r²SCAN+rVV10 gives the B-terminated MgB2(0001)–Al(001) interface a work of separation of 3.99 J/m², a work of adhesion (at most twice the metal's surface energy) of 2.39 J/m², a contact angle of 0 degrees and a spacing of 1.63 Å.

r²SCAN+rVV10 predicts that B2 HoRh(110) covered by L21 Co2FeAl(110) has a work of separation of 3.22 J/m², a shortest distance across of 2.61 Å and a contact potential of 1.03 eV.